At the r2SCAN+SOC level, a (001)-oriented surface of monoclinic MgPd$_{7}$Sb$_{2}$As$_{2}$ (C2/m) (15.0 Å film) (remark: doubtful) shows a WF of 4.81 eV.
According to rev-vdW-DF2, a (100) film of WMo (about 8 Å thick, with Ru for the outermost Mo) has a WF of 4.37 eV.
At the HISS level, a (11-20)-oriented surface of rhombohedral zirconium gallium nitride (Zr$_{2}$GaN) (R3m) (6.4 Å film) shows a WF of 3.11 eV.
At the PBEsol level, $\mathrm{Va_{Br}}^{×}$ in a sheet of YBr$_{3}$ (yttrium bromide) (32-atom cell) (remark: doubtful: the cell's symmetry or starting geometry may have kept it from a lower structure) shows a WF of 3.53 eV.
According to rVV10, a nanosheet of rhombohedral vanadium chromium selenide (V$_{3}$CrSe$_{8}$) (R-3m) (1 layer) has a WF of 5.28 eV.
At the r2SCAN level, a film, in (100) orientation, of intermetallic RuZn$_{3}$ (about 7 Å thick, with Cd for the outermost Zn) (remark: doubtful) shows a WF of 4.37 eV.
According to r2SCAN+SOC, a (11-20)-oriented surface of rhombohedral intermetallic BaSrZnAl (R3m) (4.5 Å film) has a WF of 2.59 eV.
According to rVV10, a nanosheet of rhombohedral lead tin selenide (PbSnSe$_{2}$) (R3m) (4 layers) (remark: doubtful) has a WF of 5.61 eV.
At the PBEsol level, the (110) surface of V2MoAu (P4/mmm) (11.0 Å film) shows a WF of 4.74 eV.
According to r2SCAN+rVV10, a (0001)-oriented surface of hexagonal Cu$_{3}$Ge (copper germanide) (P6$_{3}$/mmc) (12.5 Å film) has a WF of 4.80 eV. When Cu3Ge (ε1 (orthorhombic), Pmmn) is measured, the work function is 4.47 eV (film, epitaxial on c-plane sapphire, twinned, average over surface, KPFM).
According to HSE06, a (11-20)-oriented surface of hexagonal scandium nitride (Sc$_{2}$N) (P6$_{3}$mc) (6.4 Å film) has a WF of 3.09 eV.
At the HSEsol+SOC level, a film, in (100) orientation, of intermetallic SrAg$_{5}$In (about 7 Å thick, with Li for the outermost Ag) shows a WF of 2.83 eV.
At the HSE06 level, a film, in (110) orientation, of intermetallic Au$_{8}$Ag (about 12 Å thick ({100} on the underlying cubic axes), with Pt for the outermost Au) shows a WF of 5.82 eV.
According to r2SCAN+rVV10, a (100)-oriented surface of tetragonal nickel hafnium arsenide (NiHfAs$_{2}$) (P4/nmm) (5.7 Å film) has a WF of 4.61 eV.
At the r2SCAN+D4 level, a (001)-oriented surface of cubic Al (aluminum) (P4$_{1}$32) (10.4 Å film) shows a WF of 4.10 eV. Experiment gives Al (fcc, Fm-3m) a work function of 4.41 eV ((001) face).
At the PBEsol level, a (10-10)-oriented surface of hexagonal intermetallic Ba$_{2}$Pt$_{3}$Zn$_{6}$ (P-62m) (13.5 Å film) shows a WF of 2.97 eV.
At the r2SCAN level, a (10-10)-oriented surface of trigonal intermetallic Ta$_{5}$Mo (P-3m1) (15.9 Å film) shows a WF of 3.79 eV.
At the r2SCAN level, a (101)-oriented surface of tetragonal intermetallic La$_{5}$In$_{3}$ (I4/mcm) (13.8 Å film) shows a WF of 3.17 eV.
At the optB88-vdW level, a (11-20)-oriented surface of rhombohedral intermetallic TiW$_{6}$ (R-3) (11.8 Å film) shows a WF of 4.34 eV.
According to HSE06, a (11-20)-oriented surface of rhombohedral intermetallic MgLaPd$_{4}$In$_{2}$ (R-3m) (6.8 Å film) has a WF of 3.82 eV.
According to r2SCAN+rVV10, the (110) surface of Mg3ScNi4 (P4/mmm) (8.7 Å film) has a WF of 3.99 eV.
At the optB86b-vdW level, the (010) surface of TiPd (P21/m) (13.6 Å film) shows a WF of 4.35 eV.
At the PBEsol level, the (101) surface of Fe8N (I4/mmm) (16.5 Å film) shows a WF of 4.96 eV.
According to HSE12+SOC, the (110) surface of ZrIr2Zn (Fm-3m) (4.4 Å film) has a WF of 4.25 eV.
According to PBEsol, a (11-20)-oriented surface of rhombohedral intermetallic Ru$_{2}$Co$_{2}$NiAl$_{5}$ (R-3m) (8.2 Å film) has a WF of 4.88 eV.
According to HSEsol, a film, in (110) orientation, of intermetallic AuAg$_{4}$ (about 9 Å thick ({210} on the underlying cubic axes)) has a WF of 4.21 eV.
According to HSE06, a (100)-oriented surface of tetragonal scandium manganese ruthenium silicide (ScMnRuSi$_{2}$) (I-4m2) (3.9 Å film) has a WF of 4.07 eV.
At the r2SCAN level, a (110)-oriented surface of orthorhombic intermetallic LaIr$_{2}$Al$_{3}$ (Cmcm) (6.2 Å film) shows a WF of 3.40 eV.
According to HSE06, a film, in (110) orientation, of zirconium rhodium nitride (Zr$_{3}$RhN) (about 9 Å thick (on the ordered crystal's own axes)) (remark: doubtful: this k-mesh is coarse for a metal) has a WF of 3.34 eV.
At the PBEsol+SOC level, a (001)-oriented surface of orthorhombic intermetallic CoPd$_{2}$ (Immm) (8.1 Å film) shows a WF of 4.73 eV.
At the r2SCAN level, a nanosheet of monoclinic TiSnSSe$_{3}$ (Pm) (2 layers) shows a WF of 6.03 eV.
According to rev-vdW-DF2, a (100)-oriented surface of tetragonal Be$_{4}$B (tetraberyllium boride) (P4/nmm) (8.3 Å film) has a WF of 5.05 eV.